ordered SnS0.5Se1.5 (space group #156), neutral S vacancy (site 1 of 2), 36-atom supercell, elemental reference states / r²SCAN+D3(BJ) / formation enthalpy: 1.64 eV
Ca3Au8Sn3 (space group P-1), neutral Sn-on-Ca antisite (next to 12 Au and 4 Sn), 28-atom cell, from the pure elements / hybrid DFT (HSE06) (remark: doubtful: it includes the strain energy of another functional's geometry) / formation enthalpy: 2.44 eV
Cd6S5Se (space group Cm), neutral S interstitial, 24-atom cell, from the pure elements / DFT (PBEsol) (remark: doubtful: it relaxed to a cell whose proportions differ from the given one's by over 8%) / formation enthalpy: 1.39 eV
Mg2La (space group #194), neutral La-on-Mg antisite (site 2 of 2), 36-atom supercell, La-rich conditions / hybrid DFT (HSE06) (remark: doubtful: it includes the strain energy of another functional's geometry) / formation enthalpy: 0.36 eV
CaMg2Au2 (space group #123), neutral Ca-on-Au antisite, 30-atom supercell, elemental reference states / r²SCAN+SOC (remark: doubtful: it includes the strain energy of another functional's geometry) / formation enthalpy: 1.95 eV
ordered In0.5Al0.5Se (space group #160), neutral Se-on-Al antisite, 28-atom supercell, elemental reference states / SCAN+rVV10 (remark: doubtful: it includes the strain energy of another functional's geometry) / formation enthalpy: 3.56 eV
Ta2NbW4 (space group #8), neutral W vacancy (site 3 of 4), 28-atom supercell, elemental reference states / r²SCAN+D3(BJ) / formation enthalpy: 4.35 eV
CdHg2ZnTe4 (space group #115), neutral interstitial Te, 32-atom supercell, elemental reference states / r²SCAN+rVV10 / formation enthalpy: 1.59 eV
Sc2Au2Zn3 (space group #12), neutral interstitial Zn, 28-atom supercell, elemental reference states / PET-OMat-S (machine-learned potential) / formation enthalpy: 0.59 eV
TiNb2V3N6 (space group #1), neutral N vacancy (site 4 of 6), 36-atom supercell, elemental reference states / SevenNet-l3i5 (machine-learned potential) / formation enthalpy: 1.13 eV
Hf6TiC5N2 (space group #8), neutral N vacancy (next to 6 Hf), 42-atom supercell, elemental reference states / hybrid DFT (HSE06) (remark: doubtful: it includes the strain energy of another functional's geometry) / formation enthalpy: 3.32 eV
Ga7PAs2Sb4 (space group Imm2), neutral Sb vacancy (site 1 of 4), 28-atom cell, from the pure elements / PBEsol+D3(BJ) (remark: doubtful: it includes the strain energy of another functional's geometry) / formation enthalpy: 2.86 eV
Cs2Au2SnS4 (space group #70), neutral Au vacancy, 36-atom supercell, elemental reference states / hybrid DFT (HSE06) (remark: doubtful: it includes the strain energy of another functional's geometry) / formation enthalpy: 1.94 eV
Y6Sb5Se (space group #12), neutral Y vacancy (site 2 of 2), 36-atom supercell, elemental reference states / r²SCAN+SOC (remark: doubtful: it includes the strain energy of another functional's geometry) / formation enthalpy: 3.67 eV
Al8NP7 (space group #115), neutral interstitial P, 64-atom supercell, elemental reference states / MACE-MPA-0+D3(BJ) (machine-learned potential) / formation enthalpy: 2.53 eV
Ti4CrCN4 (space group R-3m), neutral N vacancy (next to 3 Cr and 3 Ti), 40-atom cell, from the pure elements / SevenNet-0 (machine-learned potential) / formation enthalpy: 0.96 eV